Simulation summary

When a neutral Ba vacancy in BaSrMg2Si2 (No. 99) (supercell of 24 atoms) is calculated with LDA, the density of states within about 0.4 eV of the Fermi level is 0.388 states/eV per atom.
We ran LDA on an arsenopyrite-type FeAsTe(0 1 0) slab (9.1 Å thick film) and found that its work function is 5.04 eV.
We ran r²SCAN on a Ge atom occupying a Si lattice site in A15 W3Si (No. 223) (with 25% germanium) and found that its density of states within about 0.4 eV of the Fermi level is 0.414 states/eV per atom.
We ran MACE-MPA-0 (machine-learned potential) on BaPb3V2O8 (No. 38) and found that its highest zone-centre vibration of the computed cell is 621.7 cm⁻¹.
When a neutral O vacancy (site 5 of 8) in Sc2GeO5 (No. 15) (48-atom cell, μ_i = μ_i(pure element)) is calculated with optB88-vdW (remark: doubtful: it includes the strain energy of another functional's geometry), the defect formation energy is 4.17 eV.
We ran LDA on MoReS4 (C2/m) and found that its density of states within about 0.4 eV of the Fermi level is 0.443 states/eV per atom.
When a Mg2Y2Cu(1 0 0) slab (No. 72) (12.7 Å thick film) is calculated with r²SCAN, the work function is 2.85 eV.
When the (010) surface of VNiGe (P21/m) (10.1 Å film) is calculated with vdW-DF3-opt2, the work function is 4.85 eV.
When the (101) surface of MnRh5In4 (P4/mmm) (6.2 Å film) is calculated with HSE06, the work function is 3.79 eV.
When Ru substituting for Hf in 1T-HfSe2 (P-3m1) (11.1% Ru) is calculated with PBEsol+DMFT, the largest lasting moment of a d shell in the paramagnet is 1.333 μB and the largest instantaneous moment of a d shell is 1.897 μB.
When a Sb atom occupying a S lattice site (site 2 of 2) in ordered SnS1.5Se0.5 (No. 5) (substitution level 1/18) is calculated with r²SCAN, the net spin moment of the cell is 1 μB and the largest spin moment on one atom is 0.347 μB.
When a Si atom occupying an Al lattice site in Y2Cu3Zn4Al (No. 115) (substitution level 1/4) is calculated with PET-OMAD-S (machine-learned potential), the substitution energy is -0.10 eV.